At the PW91 level, hexagonal Pd₃Co₃GeSi₂ in P6̄ (FM state) shows a net magnetic moment μ of 0.23 μ_B/atom.

According to LDA+U, monoclinic MnBi₂Se₄ in C2/m has a net magnetic moment μ of 0.71 μ_B/atom.

At the PBE level, a sheet of VSn2PtS8 (-1.6% biaxial strain in its plane) shows a net magnetic moment μ of 0.08 μ_B/atom.

According to r2SCAN, monoclinic Na₃LuV₂O₈ in P2₁/c has a net magnetic moment μ of 0.00 μ_B/atom.